With HSE06+D3(BJ), we obtain for an O dangling bond (backed by three Hf) with Cl in place of the O near the interface of amorphous HfO2 on monolayer MoS2 (2.0 Å deep in a-HfO2, measured from interface 1) (remark: one site in one model; not checked against measurements) a passivation reaction energy (negative if exothermic) exchanging atoms with Cl2 molecules and O2 molecules (Fermi level at mid-gap of monolayer MoS2) of -0.73 eV.